DFT results

Formula, System, Method, Remark, Reactive adsorption energy E_ads vs. gas-phase adsorbate (more negative = stronger binding) [eV]
Ta(NtBu)(NMe2)3 adsorbed on α-cristobalite SiO2(101) with 4.9 single silanols per nm², "coverage 0.61 per nm², reacted: TaC10H29N4 (with H2 from the surface, on O)", rev-vdW-DF2//r2SCAN+rVV10, the same calculation in r2SCAN+rVV10 missed its lab check; other products may be lower, -2.58